Calculations on PaSc₂Rb₂Se₆ (space group C2/m, #12) with r²SCAN+rVV10 shifted to the HSE06 gap yield a refractive index at 589 nm (nearly perpendicular to the ab plane) of 2.20, a refractive index at 589 nm (at 4° from a) of 2.44 and a refractive index at 589 nm (along b) of 2.45.
With r²SCAN shifted to the HSE06 gap, we obtain for In2Mo3O12 (space group Pbcn) a refractive index at 589 nm (along a) of 1.85, a refractive index at 589 nm (along b) of 1.86 and a refractive index at 589 nm (along c) of 1.86.
Calculations on TaLaBa₂O₆ (space group R3̄, #148) with r²SCAN shifted to the HSE06 gap yield a refractive index at 589 nm (across c) of 2.06 and a refractive index at 589 nm (along c) of 2.04.
With r²SCAN shifted to the HSE06 gap, we obtain for FeLa₆Ge₂S₁₄ (space group P3, #143) a refractive index at 589 nm (across c) of 2.49 and a refractive index at 589 nm (along c) of 2.46.
Calculations on BiIn2TaO8 (space group Cmmm) with r²SCAN shifted to the HSE06 gap yield a refractive index at 589 nm (along a) of 2.47, a refractive index at 589 nm (along b) of 2.21 and a refractive index at 589 nm (along c) of 2.45.
Calculations on Cr₂CaS₄ (space group Imma, #74) with r²SCAN shifted to the HSE06 gap yield a refractive index at 589 nm (along a) of 3.15, a refractive index at 589 nm (along b) of 3.14 and a refractive index at 589 nm (along c) of 3.06.
With r²SCAN+rVV10 shifted to the HSE06 gap, we obtain for PuHgTl₂S₄ (space group P2/m, #10) a refractive index at 589 nm (at 16° from a) of 3.12, a refractive index at 589 nm (along b) of 3.40 and a refractive index at 589 nm (at 35° from c) of 3.62.
Calculations on C₇H₁₀N₂O (space group Pca2₁, #29) with r²SCAN+rVV10 shifted to the HSE06 gap yield a refractive index at 589 nm (along a) of 1.73, a refractive index at 589 nm (along b) of 1.95 and a refractive index at 589 nm (along c) of 1.69.
Calculations on C₆H₁₂N₆O₁₀Zn (space group P1̄, #2) with r²SCAN+rVV10 shifted to the HSE06 gap yield a refractive index at 589 nm (at 19° from a) of 1.54, a refractive index at 589 nm (at 7° from b) of 1.79 and a refractive index at 589 nm (at 35° from c) of 1.89.
Calculations on MgBiCsBr₆ (space group P312, #149) with r²SCAN+rVV10 shifted to the HSE06 gap yield a refractive index at 589 nm (across c) of 1.97 and a refractive index at 589 nm (along c) of 1.92.
Calculations on Pb3I4Br2 (space group R-3m) with r²SCAN+rVV10 shifted to the HSE06 gap yield a refractive index at 589 nm (across c) of 2.57 and a refractive index at 589 nm (along c) of 2.49.
Calculations on AgCaSF (space group P4/nmm, #129) with r²SCAN shifted to the HSE06 gap yield a refractive index at 589 nm (across c) of 2.43 and a refractive index at 589 nm (along c) of 2.40.